Relaxed structures from a DFT study of the aqueous cleavage of the Ge-O bond of Ge(OH)3-OGe(OH)3 (a cluster model of GeO2) by HF2⁻; 6 further explicit waters

They can include metastable forms and fragments. Learned potentials proposed many of the starting structures.

The reactants' complex (2 F, 2 Ge, 19 H and 13 O atoms, charge -1, singlet), relaxed in B3LYP-D4 in a continuum of water:
36
pbc="F F F"
O 0.313 -1.995 1.658
Ge 1.093 -0.394 1.74
O 1 0.202 3.391
O 2.791 -0.451 1.279
O 0.266 0.732 0.616
Ge -1.422 0.759 0.001
O -2.565 0.35 1.28
O -1.805 2.415 -0.451
O -1.523 -0.391 -1.352
F -0.147 3.202 -2.274
F 2.379 0.499 -2.745
O -2.375 -2.153 2.138
O 0.106 -2.564 -0.959
O -0.24 0.738 -3.404
O -1.529 1.096 3.789
O 1.739 2.161 -1.135
O 2.738 -1.575 -1.164
H 0.265 -2.318 0.716
H 0.088 0.552 3.589
H 2.864 -0.868 0.37
H -2.563 -0.62 1.534
H -1.198 2.765 -1.168
H 0.958 2.677 -1.618
H -1.067 -0.006 -2.163
H -2.707 -2.836 1.536
H -1.392 -2.177 2.038
H -0.265 -3.389 -1.306
H -0.548 -1.851 -1.169
H 0.713 0.526 -3.26
H -0.299 1.681 -3.122
H -1.954 0.919 2.918
H -1.567 2.058 3.895
H 1.291 1.649 -0.406
H 2.071 1.423 -1.845
H 2.638 -0.819 -1.798
H 1.853 -1.998 -1.152

The products' complex (2 F, 2 Ge, 19 H and 13 O atoms, charge -1, singlet), relaxed in B3LYP-D4 in a continuum of water:
36
pbc="F F F"
O -2.193 1.463 1.184
Ge -0.626 0.978 1.862
O 0.742 1.676 0.982
O -0.448 1.748 3.454
O -0.575 -0.794 1.93
Ge 1.785 -1.122 -1.651
O 1.896 -2.437 -0.418
O 2.557 -1.388 -3.247
O 0.962 0.437 -1.342
F 3.349 -0.41 -0.926
F 0.204 -1.884 -2.312
O 1.915 -1.688 2.223
O -1.558 -2.288 -0.198
O 3.286 0.678 1.616
O -3.237 -0.26 -0.618
O -1.773 3.376 -0.825
O -1.469 1.041 -2.344
H -2.599 0.791 0.57
H 0.853 1.231 0.091
H -1.13 1.461 4.082
H 1.171 -3.072 -0.535
H 3.474 -1.07 -3.227
H 0.057 0.521 -1.75
H -4.179 -0.482 -0.648
H 1.963 -2.035 1.3
H 0.357 -1.129 2.103
H -0.961 -2.173 -0.965
H -1.13 -1.795 0.54
H 3.43 0.324 0.714
H -2.74 -1.114 -0.485
H 2.457 -0.866 2.175
H 2.432 1.155 1.528
H -1.974 2.808 -0.047
H -2.596 3.855 -1.006
H -1.542 1.936 -1.94
H -2.162 0.531 -1.87

An intermediate (2 F, 2 Ge, 19 H and 13 O atoms, charge -1, singlet), relaxed in B3LYP-D4 in a continuum of water:
36
pbc="F F F"
O -2.77 1.474 0.562
Ge -1.45 0.304 0.804
O -0.491 0.713 2.259
O -2.271 -1.241 1.063
O -0.37 0.249 -0.585
Ge -0.269 1.439 -2.045
O 1.494 1.231 -2.263
O -1.41 0.358 -2.949
O -0.834 2.803 -0.968
F -0.322 2.618 -3.505
F 2.842 1.084 0.082
O 2.71 -1.171 0.777
O -2.913 -1.722 -1.794
O 1.037 2.715 1.235
O 0.863 -2.09 -0.838
O 1.187 -1.308 2.914
O -0.377 -3.129 1.445
H -2.398 2.212 0.035
H 0.109 1.474 2.018
H -1.621 -1.978 1.244
H 1.95 1.087 -1.401
H -1.622 0.738 -3.816
H -0.934 3.618 -1.485
H 0.066 -2.97 0.584
H 2.784 -0.095 0.469
H 2.213 -1.214 1.652
H -2.383 -0.986 -2.175
H -2.761 -1.662 -0.832
H 0.427 2.918 0.495
H 1.737 2.155 0.822
H 0.36 -1.228 -0.86
H 1.037 -2.342 -1.757
H 0.573 -0.536 2.798
H 1.528 -1.267 3.82
H 2.093 -1.605 0.107
H 0.188 -2.647 2.086

The reactants' complex (2 F, 2 Ge, 19 H and 13 O atoms, charge -1, singlet), relaxed in B3LYP-D4 in a continuum of water:
36
pbc="F F F"
O 0.344 -2.068 1.595
Ge 1.135 -0.477 1.769
O 1.022 0.045 3.444
O 2.847 -0.537 1.359
O 0.346 0.693 0.669
Ge -1.341 0.821 0.077
O -2.483 0.429 1.366
O -1.648 2.498 -0.348
O -1.522 -0.305 -1.289
F -0.122 3.156 -2.302
F 3.002 0.673 -2.586
O -2.351 -2.125 2.089
O 0.203 -2.417 -1.079
O -0.742 0.944 -3.515
O -1.424 1.12 3.86
O 1.877 2.147 -1.119
O 2.889 -1.611 -1.117
H 0.307 -2.329 0.635
H 0.124 0.428 3.647
H 2.954 -0.937 0.449
H -2.508 -0.549 1.583
H -1.07 2.804 -1.114
H 1.114 2.595 -1.611
H -1.271 0.137 -2.156
H -2.73 -2.756 1.459
H -1.372 -2.19 1.961
H -0.152 -3.213 -1.503
H -0.46 -1.698 -1.233
H -0.513 1.837 -3.132
H -1.46 1.108 -4.145
H -1.942 0.646 4.528
H -1.873 0.928 3.004
H 1.435 1.606 -0.421
H 2.481 1.349 -1.923
H 2.947 -0.832 -1.713
H 1.958 -1.918 -1.19

An intermediate (2 F, 2 Ge, 19 H and 13 O atoms, charge -1, singlet), relaxed in B3LYP-D4 in a continuum of water:
36
pbc="F F F"
O -3.61 0.619 -0.273
Ge -2.106 -0.028 0.419
O -1.443 1.105 1.625
O -2.544 -1.512 1.276
O -0.911 -0.339 -0.841
Ge -0.749 0.283 -2.589
O -2.539 0.516 -2.754
O 0.319 1.64 -2.048
O 0 -1.286 -3.096
F -0.558 0.9 -4.367
F 2.644 2.344 1.472
O 2.308 0.117 2.215
O 2.348 -2.292 -2.069
O 0.008 0.018 3.632
O 1.283 -1.442 0.32
O 0.171 2.842 0.4
O -0.258 -2.489 2.4
H -3.467 0.694 -1.247
H -0.843 1.784 1.193
H -1.747 -1.929 1.704
H -2.751 0.938 -3.602
H 0.573 2.19 -2.806
H 0.152 -1.259 -4.055
H 0.354 -2.284 1.657
H 1.537 0.121 2.841
H 2.497 1.338 1.803
H 1.536 -1.906 -2.48
H 3.078 -1.742 -2.39
H -0.167 0.423 4.494
H -0.589 0.466 2.977
H 0.514 -1.002 -0.125
H 1.81 -1.809 -0.427
H 0.225 2.438 -0.5
H 1.068 2.725 0.779
H 1.997 -0.452 1.452
H -0.136 -1.732 3.011

An intermediate (2 F, 2 Ge, 19 H and 13 O atoms, charge -1, singlet), relaxed in B3LYP-D4 in a continuum of water:
36
pbc="F F F"
O -3.716 0.677 0.162
Ge -2.221 0.106 0.901
O -1.409 1.322 1.893
O -2.61 -1.318 1.853
O -1.087 -0.328 -0.457
Ge -0.85 0.373 -2.339
O 0.415 1.505 -1.819
O -0.405 -1.319 -2.763
O -2.586 0.836 -2.261
F -0.709 0.912 -4.095
F 0.426 2.408 0.564
O 2.112 0.769 1.733
O 2.197 -1.939 -1.879
O 0.25 0.292 3.829
O 1.023 -1.37 0.502
O 3.011 0.695 -2.155
O -0.275 -2.245 2.832
H -3.526 0.847 -0.794
H -0.694 1.811 1.354
H -1.788 -1.714 2.263
H 0.37 1.802 -0.857
H -0.326 -1.387 -3.729
H -2.859 1.296 -3.071
H 0.245 -2.144 2.006
H 1.664 0.632 2.593
H 1.541 1.446 1.282
H 1.299 -1.828 -2.262
H 2.612 -1.056 -2.028
H 0.115 0.664 4.713
H -0.428 0.714 3.246
H -0.215 -0.762 -0.088
H 1.558 -1.656 -0.283
H 3.309 0.975 -3.034
H 2.083 1.032 -2.078
H 1.513 -0.609 0.92
H -0.042 -1.437 3.345
